Computed values

MgZr2N (space group R3m, #160) by DFT-r2SCAN => Zr 4d partial density of states at the Fermi level per eV per Zr atom 0.87, N 2p partial density of states at the Fermi level per eV per N atom 0.089
V2RhPt8 (space group C2/m, #12) by DFT-r2SCAN => V 3d partial density of states at the Fermi level per eV per V atom 1.25, Rh 4d partial density of states at the Fermi level per eV per Rh atom 1.44, Pt 5d partial density of states at the Fermi level per eV per Pt atom 0.70
La3Zn4Si2 (space group C2/m, #12) by DFT-r2SCAN => La 5d partial density of states at the Fermi level per eV per La atom 1.18, La 4f partial density of states at the Fermi level per eV per La atom 0.076, Zn 3d partial density of states at the Fermi level per eV per Zn atom 0.011, Si 3p partial density of states at the Fermi level per eV per Si atom 0.17
La2Ni3 (space group Cmce, #64) by DFT-r2SCAN => La 5d partial density of states at the Fermi level per eV per La atom 0.91, La 4f partial density of states at the Fermi level per eV per La atom 0.084, Ni 3d partial density of states at the Fermi level per eV per Ni atom 0.50